Calculated properties

[LAK on r2SCAN geometries] 4H-SiC (P63mc) doped with indium to 3.0×10²¹ cm⁻³ (6.25% of the carbon sites), periodically repeated neutral dopants, h site coordinated by 4 Si, r2SCAN lattice constants of the pristine host, site symmetry 3m, no SOC (remark: not checked against measurements; another form is close in energy, and other methods may prefer it): theoretical mean energy of the third-lowest minority-spin impurity band in the gap (above the valence band edge) = 2.71 eV, theoretical bottom of the third-lowest minority-spin impurity band in the gap (above the valence band edge) = 2.23 eV, theoretical top of the third-lowest minority-spin impurity band in the gap (above the valence band edge) = 3.40 eV, filling of the third-lowest minority-spin impurity band in the gap = 40 %, share on In of the third-lowest minority-spin impurity band in the gap = 31 %, share on In's neighbors of the third-lowest minority-spin impurity band in the gap = 27 %
[HSE06 on r2SCAN geometries] GaN (P63mc) at a doping level of 1.2×10²¹ cm⁻³ (2.78% substitution of N by Ge), periodically repeated neutral dopants, lattice constants fixed at the undoped r2SCAN values, no SOC (remark: not checked against measurements): theoretical mean energy of the third-lowest minority-spin impurity band in the gap (above the valence band edge) = 1.98 eV, theoretical bottom of the third-lowest minority-spin impurity band in the gap (above the valence band edge) = 1.93 eV, theoretical top of the third-lowest minority-spin impurity band in the gap (above the valence band edge) = 2.14 eV, filling of the third-lowest minority-spin impurity band in the gap = 25 %, share on Ge of the third-lowest minority-spin impurity band in the gap = 31 %, share on Ge's neighbors of the third-lowest minority-spin impurity band in the gap = 26 %